First-principles data

[r2SCAN meta-GGA] Mn3Pd6Pb (P4/mmm), (001) surface (remark: on the Pd side of (001), with the saddle 0.41 eV below the gas): barrier to splitting gaseous H2S in r2SCAN = 0.00 eV
[r2SCAN meta-GGA] PdAsP (P213), (100) surface (remark: on (100), with the saddle 0.33 eV below the gas): barrier to splitting gaseous H2S in r2SCAN = 0.00 eV